ordered Sn$_{0.125}$Si$_{0.375}$Ge$_{0.5}$ (P-4m2), +1.6% uniaxial strain along [001]; GFN1-xTB (tight binding); E(ε) − E(0) 1.261 meV atom⁻¹; uniaxial stress (tension positive) 1.051 GPa
La$_4$LuSc$_3$O$_{12}$ (P-1), +2% uniaxial strain along [001]; PET-MAD-S 1.6 (machine-learned potential); E(ε) − E(0) 2.863 meV atom⁻¹; uniaxial stress (tension positive) 3.380 GPa
marcasite-type RuAs$_2$, +2.4% biaxial strain in the (001) plane, other dimensions held; MS2; E(ε) − E(0) 26.26 meV atom⁻¹; ⟨σ$_∥$⟩ (tension positive) 9.981 GPa
ordered Sn$_{1.5}$Ge$_{0.5}$SiN$_4$ (Pm), -2.25% biaxial strain in the (001) plane, other dimensions held; PET-OMAD-S (machine-learned potential); E(ε) − E(0) 13.86 meV atom⁻¹; ⟨σ$_∥$⟩ (tension positive) -7.588 GPa
Bi3Te2Se (P3m1), -3% uniaxial strain along [1-100]; DFT-LDA; E(ε) − E(0) 5.111 meV atom⁻¹; uniaxial stress (tension positive) -1.730 GPa
ordered Ge$_{0.125}$Si$_{0.875}$ (R3), -4.5% biaxial strain in the (0001) plane; Tersoff (force field); E(ε) − E(0) 38.75 meV atom⁻¹; ⟨σ$_∥$⟩ (tension positive) -7.532 GPa
Ga$_2$AlPAs$_2$ (Imm2), +2.4% uniaxial strain along [001]; GGA-PBE; E(ε) − E(0) 3.186 meV atom⁻¹; uniaxial stress (tension positive) 1.961 GPa
ordered K$_{0.5}$Na$_{0.5}$AlTe$_2$ (I422), -3% uniaxial strain along [001]; r²SCAN; E(ε) − E(0) 6.042 meV atom⁻¹; uniaxial stress (tension positive) -2.065 GPa
Hf3ZrO8 (Amm2), +2% uniaxial strain along [001]; GGA-PBEsol; E(ε) − E(0) 3.731 meV atom⁻¹; uniaxial stress (tension positive) 5.677 GPa
Pb2BiTaO6 (Amm2), -1.5% biaxial strain in the (100) plane; PET-OMat-S (machine-learned potential); E(ε) − E(0) 1.615 meV atom⁻¹; ⟨σ$_∥$⟩ (tension positive) -0.987 GPa
ordered AlAs$_{0.5}$Sb$_{0.5}$ (R3m), +1.6% biaxial strain in the (0001) plane, other dimensions held; PET-OMat-S+D3(BJ) (machine-learned potential); E(ε) − E(0) 5.939 meV atom⁻¹; ⟨σ$_∥$⟩ (tension positive) 2.235 GPa
LaSb$_5$O$_{12}$ (R-3m), +2.4% biaxial strain in the (0001) plane; PW91; E(ε) − E(0) 10.87 meV atom⁻¹; ⟨σ$_∥$⟩ (tension positive) 4.982 GPa
LaTiTaO$_6$ (Pna2$_1$), -0.75% biaxial strain in the (001) plane; GGA-PBE; E(ε) − E(0) 1.641 meV atom⁻¹; ⟨σ$_∥$⟩ (tension positive) -2.457 GPa
ScGa$_3$O$_6$ (Cm), +1% biaxial strain in the (001) plane; r²SCAN; E(ε) − E(0) 0.870 meV atom⁻¹; ⟨σ$_∥$⟩ (tension positive) 1.719 GPa
MoTaAs$_3$ (C2/m), +1% uniaxial strain along [100]; PET-MAD-S 1.6 (machine-learned potential); E(ε) − E(0) 0.667 meV atom⁻¹; uniaxial stress (tension positive) 1.139 GPa
hexagonal GeO$_2$, +1.2% biaxial strain in the (0001) plane; GGA-PBE; E(ε) − E(0) 0.884 meV atom⁻¹; ⟨σ$_∥$⟩ (tension positive) 0.820 GPa